{"formula": "crystalline Si3Ge (P-4m2) with 3.8×10²⁰ cm⁻³ of Te impurities at 3.12% Ge-site occupancy", "case": "ordered alloy, periodic array of neutral dopants, at the undoped r2SCAN lattice, no spin-orbit coupling", "xc": "TASK on r2SCAN geometries", "remark": "not checked against measurements", "energy of the conduction-band valley at fractional position 0.33 along the Γ→Z line relative to the conduction-band minimum, undoped host [eV]": 0.254, "change on doping in the energy of the conduction valley at 0.33 of the way from Γ to Z relative to the band edge [eV]": 0.166}
{"formula": "amorphous In-Ga-Zn oxide (In:Ga:Zn = 3:2:1)", "case": "O atom (of a hydroxyl; neighbours Zn at 2.03 Å (which has 3 O), In at 2.23 Å (6 O); H at 0.985 Å; 0.98 Å from the defect) at interstitial H (charge +1; as a hydroxyl; nearest metals Zn at 2.4 Å, In at 2.6 Å, Zn at 2.8 Å, Ga at 3.2 Å and Ga at 3.4 Å)", "xc": "HSE06 on r2SCAN geometries", "remark": "such values missed their lab check; a learned potential made the glass; the sign means little, as η is near 1", "C_Q(¹⁷O) [MHz]": 5.35, "η (EFG)": 0.78}
{"formula": "amorphous indium gallium zinc oxide with an atomic ratio of In:Ga:Zn = 1:2:1", "case": "O atom (bonded to 1 In, 1 Ga and 1 Zn; 3.07 Å from the defect) at an O vacancy (charge 0; the missing O was bonded to 2 Ga and 1 Zn; nearest metals Zn at 1.6 Å, Ga at 1.7 Å, Ga at 2.3 Å, Ga at 2.8 Å and Zn at 3.7 Å)", "xc": "LAK on r2SCAN geometries", "remark": "such values missed their lab check; a learned potential made the glass", "C_Q(¹⁷O) [MHz]": 3.38}
{"formula": "amorphous Ga-Zn oxide (Ga:Zn = 1:5)", "case": "Zn atom (bonded to 4 O; 3.63 Å from the defect) at an O vacancy (charge +2; the missing O was bonded to 1 Ga and 2 Zn; nearest metals Zn at 2.0 Å, Zn at 2.7 Å, Ga at 2.7 Å, Zn at 2.8 Å and Zn at 3.0 Å)", "xc": "r2SCAN", "remark": "such values missed their lab check; a learned potential made the glass; includes a lasting rearrangement of the glass", "⁶⁷Zn quadrupole coupling C_Q (eQV_zz/h) [MHz]": 41.0, "η (EFG)": 0.70}
{"formula": "hydroxylated monoclinic HfO2(-111), with 2.3 terminal OH and 2.3 bridging OH per nm²", "case": "surface O atom (bonded to 3 Hf, and to Hf of the adsorbate; 1.0 Å below the adsorbate-free surface's top heavy atom) beside the adsorbed product of the step O-H* + O-Hf(OtBu)3* → (O)2Hf(OtBu)2* + tBuOH (earlier: Hf(OtBu)4 binds at O-H and loses OtBu as tBuOH), coverage 0.76 per nm²", "xc": "r2SCAN+rVV10", "remark": "the product may have lower forms", "minimum O–Hf bond length [Å]": 2.11, "O-Hf bond length (max) [Å]": 2.37, "substrate–adsorbate bond distance d(O–Hf) [Å]": 2.28}
{"formula": "surface reaction CH3OH_ads → CH2OH_ads + H_ads on Ir(111) with 3.9 × 10¹⁴ cm⁻² of preadsorbed CO", "case": "1.03 nm² cell", "xc": "harmonic transition-state theory on r2SCAN+rVV10//rev-vdW-DF2", "remark": "the same calculation in rev-vdW-DF2 missed its lab check on clean surfaces' barriers", "log10 k_fwd (s⁻¹) at 200 °C": 4.9, "log10 k_fwd (s⁻¹) at 300 °C": 6.2, "log10 k_fwd (s⁻¹) at 400 °C": 7.2, "log10 kb (s⁻¹ per site, unit coverages) at 300 °C": 4.9}
{"formula": "alpha-Al2O3", "sg": "R-3c", "case": "Sc on Al's site, charge +1, spin 1/2, about C1 symmetry, nucleus: Al with 6 O at 1.84 to 1.97 Å, 1.92 Å from the atom with the most spin", "xc": "HSE06", "remark": "the isotropic part lacks core polarization", "a_iso(²⁷Al) [MHz]": -14.0, "²⁷Al anisotropic hyperfine constant b (A∥ = a + 2b) [MHz]": 0.91}
{"formula": "third intermediate in the aqueous oxidation of the Ge-Si bond of Ge(SiH3)2(OH)-SiH3 (a cluster model of SiGe) by H2O2", "case": "3 further explicit waters, etchant at 1 mol/L, multistep oxidation; at this point: with the bond broken and nothing in its place", "xc": "ωB97M-V/SMD//B3LYP-D4", "intrinsic atomic orbital partial charge on the central germanium atom [e]": -0.09, "IAO charge on the leaving Si [e]": 1.01}
{"formula": "amorphous indium gallium zinc oxide with an atomic ratio of In:Ga:Zn = 3:1:2", "case": "O atom (bonded to 2 In and 2 Zn; 3.80 Å from the defect) at an O vacancy holding two H (charge +2; as one H on metal and a hydroxyl; the missing O was bonded to 4 In; nearest metals In at 2.1 Å, In at 2.3 Å, In at 2.3 Å, In at 2.6 Å and Ga at 3.5 Å)", "xc": "r2SCAN", "remark": "such values missed their lab check; a learned potential made the glass", "C_Q(¹⁷O) [MHz]": 2.50, "η (EFG)": 0.68}
{"formula": "aqueous reaction HOCl + H16Si10 (SMILES [SiH2]1[SiH]2[SiH2][SiH]3[SiH2][SiH]1[SiH2][SiH]([SiH2]2)[SiH2]3) → HCl + H16OSi10 (SMILES O1[SiH2][SiH]2[SiH2][SiH]3[SiH2][SiH]1[SiH2][SiH]([SiH2]2)[SiH2]3)", "case": "undissociated molecules at 1 mol/L in pure water, no explicit solvent", "xc": "DLPNO-CCSD(T)/CBS//B3LYP-D4 plus ωB97M-V/SMD solvation", "remark": "checked against only a few measurements", "ΔG_rxn at 25 °C [kJ/mol]": -377.8}
{"formula": "otherwise H-covered Si(110)", "case": "band of the bend of SiH bonded to three Si (the lower in wavenumber of 2 such; 2 modes per cell) at the reacting site after the step Ge2H6(g) → GeH3* + GeH3* (at two bonded surface atoms (bare Si and bare Ge)), 1.3 nm² cell", "xc": "rev-vdW-DF2", "remark": "not checked against measurements; the product may have lower forms", "out-of-plane IR intensity per cell [km/mol]": 1.0}
{"formula": "LaCl3 (bulk)", "sg": "P63/m", "case": "etch reaction LaCl3(s) + 2 H2O(g) → LaCl(OH)2(g) + 2 HCl(g)", "xc": "ωB97M-V//r2SCAN+rVV10", "remark": "only r2SCAN+rVV10 has a lab check's verdict", "overall reaction energy per removed atom [eV]": 4.93}
{"formula": "reaction HCHO* → HCO* + H* on Si-terminated ZrSi2(021) (axes c < a < b)", "xc": "rev-vdW-DF2", "d(C–H) at the transition state for the bond being cleaved [Å]": 1.63, "magnitude of the TS imaginary frequency with the slab atoms held fixed [cm^-1]": 1092, "net adsorbate charge at the transition state from Bader analysis [e]": -1.43, "ΔZPE‡ (forward) [eV]": -0.16}
{"formula": "cubic BN", "case": "Si on the B site, charge 0, spin 1/2, about C3v symmetry, nucleus: B with 4 N at 1.55 to 1.57 Å, 2.58 Å from the atom with the most spin, mean of 3 alike", "xc": "r2SCAN on HSE06 geometries", "remark": "this charge is never the stable one; the cell is far too small for this state; in a test radical the isotropic part was over 25% off the all-electron value", "a_iso(¹¹B) [MHz]": 0.94, "dipolar hyperfine coupling T of ¹¹B (A∥ = a_iso + 2T) [MHz]": 0.73}
{"formula": "COOH adsorbed on Mo(110) precovered with 2.3 acac per nm²", "case": "1.75 nm² cell, acac: acetylacetonate", "xc": "r2SCAN+rVV10//rev-vdW-DF2", "remark": "the same calculation in rev-vdW-DF2 missed its lab check on clean surfaces; the layer has a lower arrangement that the search missed", "formation energy referenced to gas-phase H2O, CH4 and H2 [eV]": 0.97}
{"formula": "near-interface V_Ga at the Al2O3/In0.5Ga0.5As(001) interface, As-terminated", "case": "8.4 Å into the In0.5Ga0.5As from interface 2, the lower As-terminated (001) face of In0.5Ga0.5As against Al2O3, at a site bonded to 4 As", "xc": "r2SCAN", "remark": "one site in one model; shallow levels aren't counted; the defect moves or rebonds away from this site", "stable charge state q for EF anywhere in the In0.5Ga0.5As band gap [e]": 1}